First-principles data

TaMo in Cmmm, #65 by optB88-vdW => density of states within about 0.2 eV of the Fermi level 0.657 states/eV per atom, mean Fermi velocity 7.098 10⁵ m/s
LaNiZnSi in Cmmm, #65, (1 0 0) facet, 10.4 Å thick by r2SCAN => density of states within about 0.2 eV of the Fermi level 0.580 states/eV per atom
rutile CrO2 in P42/mnm, (100) surface, 6.6 Å film by LDA => density of states within about 0.2 eV of the Fermi level 0.409 states/eV per atom, spin polarisation near the Fermi level 99.80 %, largest spin moment on one atom 2.462 μB
SnCuO2 in P4mm, #99, atomically thin sheet, 3-layer stack by PBE+D3(BJ) (remark: doubtful) => density of states within about 0.2 eV of the Fermi level 0.321 states/eV per atom
IrTe2, thin (100)-oriented layer, t ≈ 10 Å, outermost Te atoms replaced with Se by PBE => density of states within about 0.2 eV of the Fermi level 0.683 states/eV per atom
Co3Cu2 in Immm, (001) surface, 19.0 Å film by vdW-DF-cx => density of states within about 0.2 eV of the Fermi level 1.052 states/eV per atom, spin polarisation near the Fermi level -67.30 %, largest spin moment on one atom 1.605 μB
AuLiGa in F-43m, (110) surface, 6.4 Å film by r2SCAN (remark: doubtful) => density of states within about 0.2 eV of the Fermi level 0.329 states/eV per atom
PtCu4 in R-3m, #166 by LDA => density of states within about 0.2 eV of the Fermi level 0.320 states/eV per atom, shear modulus (Hill average) 82.19 GPa, Young's modulus (Hill average) 218.2 GPa, elastic constant C11 371.8 GPa, elastic constant C12 150.2 GPa, elastic constant C13 130.6 GPa